PBE run on Cu3Ni [Fm-3m], Mn_Ni defect, 1 in every 8 substituted finished: density of states within about 0.4 eV of the Fermi energy = 0.532 states/eV per atom, spin polarization near the Fermi level = -8.44 %, cell spin magnetic moment = 3.967 μ_B, maximum local spin moment = 3.555 μ_B
PBEsol run on MnP-type GePt, (010) face, 5.6-Å-thick slab finished: density of states within about 0.4 eV of the Fermi energy = 0.473 states/eV per atom
PBE run on Au2Cu [P-3m1], neutral H_i defect, supercell size: 27 atoms finished: density of states within about 0.4 eV of the Fermi energy = 0.293 states/eV per atom
r2SCAN run on HfSi4Ti [Amm2], neutral V_Hf defect, supercell size: 30 atoms finished: density of states within about 0.4 eV of the Fermi energy = 0.242 states/eV per atom
r2SCAN run on L12 LaSn3 [Pm-3m] finished: density of states within about 0.4 eV of the Fermi energy = 0.533 states/eV per atom
LDA run on S3SeVW [P3m1], Bi_V defect, 1 in every 4 substituted finished: density of states within about 0.4 eV of the Fermi energy = 0.407 states/eV per atom, spin polarization near the Fermi level = 0.49 %, cell spin magnetic moment = 0.127 μ_B, maximum local spin moment = 0.041 μ_B
WC run on Au3Cu [P4/mmm], Zn_Au defect (site 1 of 2), biaxial ε_∥ = +1.5% on (001), doping level 1/24 finished: density of states within about 0.4 eV of the Fermi energy = 0.299 states/eV per atom
PBE run on YScIn2N4 [P4/mmm], neutral N vacancy (next to 2 In and 4 Y), 32-atom cell (remark: doubtful) finished: density of states within about 0.4 eV of the Fermi energy = 0.092 states/eV per atom